ZrNbAl$_{3}$Ga (#160) was studied in PET-MAD-S 1.6 (machine-learned potential), where its shear modulus (Hill average) equals 96.17 GPa, its Young's modulus (Hill average) equals 231.3 GPa, its highest zone-centre vibration of the computed cell equals 520.9 cm⁻¹, its energy of mixing from ZrNbAl4 and ZrNbGa4 in the F-43m structure equals -18.53 meV/atom, its Poisson's ratio (Hill average) equals 0.203 and its longitudinal speed of sound in a polycrystal equals 6.728 km/s. Within CHGNet 0.3.0 (machine-learned potential), CrB-type scandium monosilicide (remark: without LO-TO splitting) is found to have a highest zone-center phonon frequency of 324 cm⁻¹. Within DFT-PBEsol, Mo$_{3}$Al (#71) is found to have a resistivity at 300 K of 27.2 μΩ cm. As measured, Mo3Al (Pm-3n) has a resistivity of 45.9 μΩ cm (293 K). CaZn$_{3}$O$_{4}$ (#166) was studied in DFT-PBEsol, where its lowest optical phonon at the zone centre (negative if imaginary) equals 87.87 cm⁻¹, its mean electronic relative permittivity equals 5.001 and its long-wavelength refractive index (mean over directions) equals 2.236. ordered Ba$_{0.5}$Sr$_{0.5}$N$_{3}$Cl (Pm, No. 6) was studied in DFT-HSE06, where its formation energy equals -0.89 eV per atom. NaCaCdAs (#216) was studied in DFT-HSE06, where its volume equals 24.6 Å³ per atom. Within DFT-HSE06, Ag$_{5}$Al (#123) (uniaxial strain ∥ [100]: -0.75%) is found to have a volume of 17.2 Å³ per atom. Within DFT-PBEsol, Sr3AlPO3 (P63/mmc) is found to have a lowest optical phonon at the zone centre (negative if imaginary) of -142.5 cm⁻¹.